Calculated properties

revTPSS predicts that Ge1 Pt3 in I4/mcm, No. 140 (remark: doubtful: the average over energy may be far from the value at the Fermi level itself, and can even change the other way) has a density of states within about 0.2 eV of the Fermi level of 0.261 states/eV per atom.
r2SCAN+rVV10 predicts that As2 N1 Ni2 Sr2 in C2/m, No. 12 (+1% uniaxial strain parallel to [001]) has a density of states within about 0.2 eV of the Fermi level of 0.581 states/eV per atom.
GGA-PBEsol gives Ag5 Sb1 Sn1 in P4/mmm, No. 123 a density of states within about 0.2 eV of the Fermi level of 0.283 states/eV per atom.
r2SCAN+SOC predicts that Br6 K1 Mn1 in R-3, No. 148 has a density of states within about 0.2 eV of the Fermi level of 0.997 states/eV per atom, a largest spin moment on one atom of 3.224 μB and a largest orbital moment on one atom, in size of 0.043 μB.
TM predicts that Ba1 Cu2 Si1 in Pmmn, No. 59 has a density of states within about 0.2 eV of the Fermi level of 0.376 states/eV per atom.
r2SCAN+rVV10 gives Ir3 Si1 in I4/mcm, No. 140 (biaxial ε_∥ = +1.5%, (001) plane) a density of states within about 0.2 eV of the Fermi level of 0.594 states/eV per atom.
GGA-PBEsol gives In1 N2 Pb1 Ti4 in P-6m2, No. 187 a density of states within about 0.2 eV of the Fermi level of 0.620 states/eV per atom.
LDA (VWN) predicts that Pd5 Si1 V1 in P4/mmm, No. 123 has a density of states within about 0.2 eV of the Fermi level of 0.784 states/eV per atom, a spin polarisation near the Fermi level of 85.90 % and a largest spin moment on one atom of 1.366 μB.
MN15-L predicts that Ca1 Cu1 Fe1 Ge2 in I-4m2, No. 119 (biaxial ε_∥ = +2.4%, (001) plane) (remark: not the ground state) has a density of states within about 0.2 eV of the Fermi level of 0.442 states/eV per atom, a spin polarisation near the Fermi level of -35.90 % and a largest spin moment on one atom of 3.085 μB.
r2SCAN+rVV10 predicts that Fe2 Te1 in Cmcm, No. 63 (cell parameters taken from Ni2Te) has a density of states within about 0.2 eV of the Fermi level of 0.611 states/eV per atom, a spin polarisation near the Fermi level of -17.33 % and a largest spin moment on one atom of 2.878 μB.
MS2 gives Co2Sn3 in P-3m1 a density of states within about 0.2 eV of the Fermi level of 0.470 states/eV per atom.
r²SCAN gives Au2 Co1 Cu1 In1 in P3m1, No. 156 a density of states within about 0.2 eV of the Fermi level of 0.443 states/eV per atom, a spin polarisation near the Fermi level of -30.77 % and a largest spin moment on one atom of 1.882 μB.
GGA-PBEsol gives Cu1 Ti1 V2 in P4mm, No. 99 a density of states within about 0.2 eV of the Fermi level of 1.114 states/eV per atom and a mean Fermi velocity of 2.543 10⁵ m/s.
GGA-PBEsol gives Co4 Fe3 Si1 in I4/mmm, No. 139 a density of states within about 0.2 eV of the Fermi level of 0.793 states/eV per atom, a spin polarisation near the Fermi level of -49.50 %, a largest spin moment on one atom of 2.677 μB, a magnetocrystalline anisotropy (positive for an easy axis) of -0.018 meV/atom, a magnetocrystalline anisotropy per volume (positive for an easy axis) of -0.274 MJ/m³ and an orbital moment of the most magnetic element of 0.054 μB.
vdW-DF3-opt1 gives MoPt2-type VNi2 ((001) biaxial strain, ε_∥ = +3.6%, ε_⊥ = 0) a density of states within about 0.2 eV of the Fermi level of 0.970 states/eV per atom and a mean Fermi velocity of 3.201 10⁵ m/s.
DFT-LDA predicts that Co1 Cu3 Ti4 in I4mm, No. 107 (biaxial ε_∥ = +1.6%, (001) plane) has a density of states within about 0.2 eV of the Fermi level of 0.914 states/eV per atom.
revTPSS predicts that Cu1 Pd1 Ti4 in Cmmm, No. 65 has a density of states within about 0.2 eV of the Fermi level of 0.631 states/eV per atom.
LAK predicts that ordered LaIr2Ge0.5Si1.5 in P-4m2, No. 115 ((001) biaxial strain, ε_∥ = -3.6%, ε_⊥ = 0) (remark: doubtful) has a density of states within about 0.2 eV of the Fermi level of 0.498 states/eV per atom.
AM05 gives Cr2 Ta5 V1 in I4/mmm, No. 139 a density of states within about 0.2 eV of the Fermi level of 1.338 states/eV per atom.
HSE gives Co3 Nb4 Ni1 in Amm2, No. 38 a density of states within about 0.2 eV of the Fermi level of 0.634 states/eV per atom.
GGA-PBEsol predicts that Mg1 N2 V1 in P63/mmc, No. 194 has a density of states within about 0.2 eV of the Fermi level of 0.401 states/eV per atom, a spin polarisation near the Fermi level of -33.99 % and a largest spin moment on one atom of 0.450 μB.
DFT-LDA predicts that SnMoS2Se2 in Pm has a density of states within about 0.2 eV of the Fermi level of 0.349 states/eV per atom.
HSE12s gives As2 Ca1 Cu2 Mg1 in P-3m1, No. 164 (cell parameters taken from CaMgCu2P2) a density of states within about 0.2 eV of the Fermi level of 0.026 states/eV per atom.
GGA-PBEsol gives Mo1 N4 Ti3 in R-3m, No. 166 ((0001) biaxial strain, ε_∥ = +3%, ε_⊥ = 0) a density of states within about 0.2 eV of the Fermi level of 0.506 states/eV per atom, an energy relative to the unstrained cell of 34.36 meV/atom and a mean in-plane stress, positive in tension of 18.52 GPa.
HSEsol gives CoNiP in P4/nmm a density of states within about 0.2 eV of the Fermi level of 0.073 states/eV per atom.
GGA-PBEsol gives Au1 Co7 in Fm-3m, No. 225 (cell parameters taken from Co7Cu) a density of states within about 0.2 eV of the Fermi level of 1.085 states/eV per atom, a spin polarisation near the Fermi level of -74.54 %, a shear modulus (Hill average) of 130.8 GPa, a Young's modulus (Hill average) of 344.3 GPa, an elastic constant C44 of 198.3 GPa and a largest spin moment on one atom of 1.595 μB.
DFT-LDA gives Bi1 N1 Sc3 in Pm-3m, No. 221 a density of states within about 0.2 eV of the Fermi level of 0.861 states/eV per atom.
r²SCAN gives Cu5 Pt3 in Cmmm, No. 65 a density of states within about 0.2 eV of the Fermi level of 0.527 states/eV per atom.
GGA-PBEsol predicts that CaLaFe4Si4 in P4/mmm (on the lattice of CaLaFe4Ge4) has a density of states within about 0.2 eV of the Fermi level of 0.917 states/eV per atom, a shear modulus (Hill average) of 60.59 GPa, a Young's modulus (Hill average) of 142.4 GPa, an elastic constant C11 of 183.9 GPa, an elastic constant C12 of 42.35 GPa and an elastic constant C13 of 39.20 GPa.
r²SCAN gives F6 Pt1 Ta1 in Fm-3m, No. 225 a density of states within about 0.2 eV of the Fermi level of 1.030 states/eV per atom.
HSE12 predicts that Ga2 Mg3 Pd4 in P-3m1, No. 164 (biaxial ε_∥ = -1.2%, (0001) plane) has a density of states within about 0.2 eV of the Fermi level of 0.277 states/eV per atom and a mean in-plane stress, positive in tension of -3.064 GPa.
GGA-PBEsol gives Nb1 P1 V2 in Cmcm, No. 63 (biaxial ε_∥ = -2%, (001) plane) a density of states within about 0.2 eV of the Fermi level of 0.592 states/eV per atom, an energy relative to the unstrained cell of 13.97 meV/atom and a mean in-plane stress, positive in tension of -8.341 GPa.